First-principles data

At the r²SCAN+rVV10 level, the (001) facet of monoclinic La$_{6}$SiSe$_{2}$S$_{3}$ [No. 12] (top layer half a layer of S, then La and Se) shows a shift of the outer S atoms toward the vacuum, relative to the slab midplane of -0.11 Å.

According to r²SCAN with HSE06 band edges, the S$_\text{N}$ defect in trigonal Hf$_{2}$N$_{2}$S [No. 164] (at the defect's most favorable μ limit) has a formation energy ΔE$_{f}$ with the Fermi level at the center of the bandgap of 1.60 eV.

According to DD-RSH-CAM, interstitial H in ZrP2S6 [P42/m] has a (1+/1-) level relative to the valence band maximum of 2.19 eV and a (1+/1-) level's depth below the conduction band minimum of 0.85 eV.

According to HSE06, the (10$\bar{1}$0) facet of wurtzite BN (top layer BN, then BN, from the bulk band edges) has a VBM depth below vacuum of 7.12 eV.

At the r2SCAN level, the (130) facet of orthorhombic ScPt$_{2}$Si [No. 63] (top layer Si, then Sc) shows a surface energy γ of 1.59 J/m^2.

According to r²SCAN with HSE06 band edges, the V$_\text{O}$ defect in trigonal Mg$_{2}$SiO$_{4}$ [No. 164] (site multiplicity 6, Wyckoff letter i, coordinates 0.19, 0.81, 0.22) (remark: further charges may be stable) has a PL FWHM (300 K, hole capture, initial charge 0) of 0.82 eV.

According to r2SCAN, the (010) surface of SrLaMgTaO6 [Pc] (ending in 2 O over SrMgTaO) has a surface energy γ of 1.38 J/m^2.

According to r2SCAN, the (100) surface of ErP [Fm-3m] (ending in ErP over ErP) has a surface energy γ of 0.86 J/m^2.